formula, symmetry, method, result
RbCo2F6, F-43m, r²SCAN+U, highest magnetic moment on any atom 3.13 μ_B; J_s 0.09 T; E(lowest non-FM order) − E(FM) -105.8 meV per magnetic atom
pyrochlore lutetium stannate, -, an optimally tuned hybrid (PBE-based), tuned short-range exact-exchange mixing parameter 26.4 %; spread of the Wannier function used for tuning 1.03 Å²